Formula; Space group; Case; Theory; O Bader charge q (ground state) [e]; Defect-induced change in the Bader charge on oxygen [e]
monoclinic HfO2; P21/c; N on O's site next to Ti on Hf's site, charge +3, on the O site with 3 Hf at 2.04 to 2.14 Å, atom: O with 1 N at 1.46 Å, 1 Ti at 1.97 Å and 2 Hf at 2.40 to 2.75 Å, 1.5 Å from the defect; r²SCAN; -0.84; 0.45